Calculated properties

Compound; Symmetry; Case; Functional; Result; experimental value
NaI; P63/mmc, no. 194; (10-10) face; DFT-r2SCAN; specific surface energy 0.12 J m-2; -
LuAlGeO5; Pbam, no. 55; -; DFT-HSE06; "calculated direct band gap 5.73 eV; calculated E_gap with SO coupling 5.72 eV"; -
TaCu3Po4; P-43m; temperature: 900, carriers: electrons, doping: 19; DFT-r2SCAN; "n-type power factor anisotropy at 900 K (AMSET, best-axis peak over worst-axis value at the same doping) 1.0; peak dimensionless figure of merit for electron carriers at 900 K with an assumed phonon thermal conductivity κph 1.83; deformation potential constant E1 for electrons 2.0 eV; ε∞ (AMSET input) 9.9; zero-frequency dielectric constant ε(0) given to AMSET 10.5; effective polar phonon energy 9 meV"; -
ScAl20N19; P3m1; -; DFT-r2SCAN; "shear modulus μ 111 GPa; modulus of elasticity in tension 279 GPa"; -
Be3V2O8; C2, no. 5; temperature: 300; DFT-HSE06; lattice part of the thermal conductivity parallel to c at 300 K (Boltzmann transport theory, HSE06 hybrid DFT) 20.48 W/m-K; -
ZnGa2GeN4; Pc; -; DFT-r2SCAN; "r2SCAN-BTE κl ∥ a at 300 K 88.29 W/m-K; κ_lat,b (300 K, BTE, r2SCAN) 86.85 W/m-K; lattice thermal conductivity κL in the c direction at 300 K from the phonon BTE with the r2SCAN functional 97.28 W/m-K; thermal-conductivity-weighted median phonon mean free path at 300 K from r2SCAN BTE calculations 582.3 nm; average lattice thermal conductivity κL at 300 K without isotope scattering (Boltzmann transport equation, r2SCAN) 98.85 W/m-K; four-phonon scattering fraction for heat-carrying modes at 300 K from the Boltzmann transport equation with r2SCAN 3.6 %"; -
MnPtO4; P2/c, no. 13; -; r2SCAN+U; density 8.75 g/cm3; -
CsGe2Br5; P1, no. 1; -; a fit to the RPA's screening (on r2SCAN's bands); screening parameter 1.12 Å⁻¹; -
SOF2; P21/c, no. 14; (001) face; r2SCAN+rVV10; VBM depth below vacuum 8.34 eV; -
GeSb2Te; R3m, no. 160; -; DFT-r2SCAN; calculated VBM–CBM gap 0.19 eV; -
Mn2NiBe; P4/nmm; (100) surface; DFT-r2SCAN; specific surface energy 1.97 J m-2; -
tolovkite (IrSbS); P213; temperature: 300; Boltzmann equation in the hybrid HSE06; "HSE06 lattice thermal conductivity κ_lat at 300 K, averaged over x, y and z 30.5 W/m-K; smallest principal value of the HSE06 BTE lattice thermal conductivity tensor at 300 K 30.51 W/m-K; highest-to-lowest directional ratio of lattice thermal conductivity κl at 300 K obtained by solving the BTE with HSE06 1.00; average phonon broadening relative to mode frequency at 300 K from the BTE with the HSE06 hybrid functional 0.20 %; relative coherence contribution to the lattice thermal conductivity at 300 K (BTE, HSE06) 0.17 %"; -
Fe5CoB2; I-4m2; -; DFT-r2SCAN; "density 7.51 g/cm3; energy relative to the most stable decomposition products 29 meV/atom; atomization energy per atom 5.26 eV/atom; density of states at the Fermi energy 0.30 per eV per atom"; -
Ca3LaHfTaO9; P21/c; -; DFT-r2SCAN; magnetic moment per atom 0.00 μ_B/atom; -
La3Mg; P63/mmc; -; DFT-r2SCAN; "density 5.40 g/cm3; energy relative to the most stable decomposition products 34 meV/atom; atomization energy per atom 3.42 eV/atom; density of states at the Fermi energy 1.28 per eV per atom"; -
Li2In3Si2As; Imm2, no. 44; -; r2SCAN with the gap of HSE06, with independent particles; "k_film(365 nm) 2.57; refractive index n of the film at 365 nm 4.01"; -
HfS3; P21/m, no. 11; -; G0W0 with spin-orbit coupling; calculated VBM–CBM gap 2.34 eV; optical gap = 2.8 eV (ZrSe3 type, optical absorption)
Hf2ZrTaB4; Pm, no. 6; spin-orbit: if heavy; the bands' velocities (r2SCAN, with PBEsol's spin-orbit correction); ωp (r2SCAN + SOC correction, if any) 4.73 eV; -
Ag5Mn4Ga5CrTe15; Cm, no. 8; -; DFT-HSE06; "largest atom-resolved magnetic moment 4.49 μ_B; energetic preference for ferromagnetism over the lowest-lying alternative ordering -14 meV per magnetic atom"; -
YZrCoNiSb2; R3m; temperature: 300; DFT-r2SCAN; lattice thermal conductivity κL in the c direction at 300 K from the phonon BTE with the r2SCAN functional 9.47 W/m-K; -
Bi2HfO4Se; P21/c, no. 14; -; DFT-HSE06; calculated direct band gap 2.31 eV; -
MgGe2B12; Imma, no. 74; -; r2SCAN+rVV10; heat of formation -0.01 eV/atom; -
SrZrN2; R-3m, no. 166; -; DFT-HSE06; magnetic moment per atom 0.00 μ_B/atom; -
Zr5Te4; I4/m, no. 87; -; r2SCAN, from the Fermi surface; mean plasma frequency 2.46 eV; -